PBEsol ΔSCF on r2SCAN+rVV10 geometries gives a surface Zr atom (bonded to 6 O, and to O of the adsorbate; 1.7 Å below the adsorbate-free surface's top heavy atom) beside reacted CF3COOH (split into C2F3O2 (on Zr) and H (on O)) on hydroxyl-covered monoclinic ZrO2(-111) with a bridging OH density of 4.5 × 10¹⁴ cm⁻² (coverage 0.75 per nm²) (remark: its lab check passed, but had no case like this; its calibration, in a metal, may not carry over; other products may be lower; less sure for a transition metal in a compound) a core-level Zr 3d5/2 binding energy (from the vacuum level of the adsorbate-free surface, calibrated to one measured line) of 185.98 eV.
HSE06 ΔSCF on r2SCAN+rVV10 geometries predicts that a Zr atom (bonded to 4 I, and to O of the surface) of intact adsorbed ZrI4 on α-cristobalite SiO2(101) with 4.9 Q³ silanols/nm² (coverage 0.61 per nm²) (remark: its lab check passed, but had no case like this; its calibration, in a metal, may not carry over; less sure for a transition metal in a compound) has a core-level Zr 3d5/2 binding energy (from the vacuum level of the adsorbate-free surface, calibrated to one measured line) of 187.45 eV.